At the PBEsol level, the band of the bend of CH bonded to two C and Ru (the 5th highest in wavenumber of 7 such; one mode per cell) at the reacting site after the step Ru(chd)(CO)3 → Ru(chd)(CO)2* + CO (chd = 1,3-cyclohexadiene) on β-Si3N4(0001) with NH2 and NH coverages of 6.0 and 6.0 nm⁻² (1.5 nm² surface cell) (remark: such values missed their lab check in r2SCAN+rVV10; the product may have lower forms) shows a vibrational frequency in the harmonic approximation of 971 cm⁻¹.